{"compound": "La2NiC2", "space_group": "I4/mmm", "method": "HSE", "incompressibility [GPa]": 97}
{"compound": "rhombohedral ordered Mg0.25Cd0.75S0.5Se0.5", "space_group": "R3m", "method": "PET-OMat-S (machine-learned potential)", "incompressibility [GPa]": 49}